Computed values

CaLa3Si4 in Amm2 by r2SCAN meta-GGA => volumetric mass density 4.66 g/cc, decomposition energy ΔEd (compound minus competing phases) 31 meV/atom, cohesive energy 4.81 eV atom⁻¹, electronic density of states at the Fermi level N(EF) 0.63 per eV per atom
SrCaS4 in I422 by HSE06+D3 => enthalpy of formation -1.6 eV atom⁻¹
Re3B2 in P-3m1 by linear response in PBEsol => λep 0.69
Li3BrF6 in Cm by HSE06 hybrid DFT => atomic volume 12 A^3/atom
Nd3TaO7 in C222_1 by r2SCAN meta-GGA => G 77 GPa, E-modulus 195 GPa
TiCuAl2 in P4/mmm by r2SCAN meta-GGA => electrical resistivity of a square nanowire 8 nm wide at 300 K (r2SCAN) 16.9 μΩ cm, κel(300 K) 67 W/m·K
KBiTe2 in R-3m by rev-vdW-DF2 => magnetization M 0.0 μB/atom
Hg2AuSbF6 in P-31m by r2SCAN+rVV10 => magnetization M 0.0 μB/atom